Boron in an interstitial position in TiSi2 (#63) (under 1 bar each of B2H6 and H2, if no compound forms) was studied in r²SCAN+rVV10 on rescaled r²SCAN geometries (remark: not checked against measurements), where its log10 of the solubility in B atoms per host atom (100 °C) equals -25.1, its log10 of the solubility in B atoms per host atom (400 °C) equals -11.9 and its log10 of the solubility in B atoms per host atom (800 °C) equals -5.7.

Within r²SCAN+rVV10 on rescaled r²SCAN geometries, boron in an interstitial position in TiAlN2 (#141) (under 1 bar each of B2H6 and H2, if no compound forms) (remark: not checked against measurements) is found to have a log10 of the solubility in B atoms per host atom (100 °C) of -72.3, a log10 of the solubility in B atoms per host atom (400 °C) of -37.8 and a log10 of the solubility in B atoms per host atom (800 °C) of -21.7.

Within RPBE on rescaled r²SCAN geometries, boron in an interstitial position in ScAl (#221) (under 1 bar each of B2H6 and H2, if no compound forms) (remark: not checked against measurements) is found to have a log10 of the solubility in B atoms per host atom (100 °C) of -5.9.

Boron in an interstitial position in MoN (#62) (B takes a site of N and pushes that atom out, under 1 bar each of B2H6 and H2, if no compound forms) was studied in PBEsol on rescaled r²SCAN geometries (remark: not checked against measurements; the defect's cell may have distorted, which slightly raises its energy), where its log10 of the solubility in B atoms per host atom (100 °C) equals -40.7, its log10 of the solubility in B atoms per host atom (400 °C) equals -20.4 and its log10 of the solubility in B atoms per host atom (800 °C) equals -10.8.